Q: What does r2SCAN give for a Ga atom (with a share of the trapped electrons; neighbours O at 1.82, 1.85 and 1.87 Å; nearest metal In at 2.62 Å; 1.87 Å from the defect) at an O vacancy (charge 0; the missing O was bonded to 2 In and 1 Ga; nearest metals Ga at 1.9 Å, In at 1.9 Å, In at 2.4 Å, Zn at 3.3 Å and Zn at 3.4 Å) in amorphous InGaZnO4 with a low mass density of 4.75 g cm⁻³ (remark: a learned potential made the glass; the structure isn't a minimum in HSE06)?
A: The change in s-orbital occupation in the atomic sphere relative to the same atom in the defect-free structure is 0.06.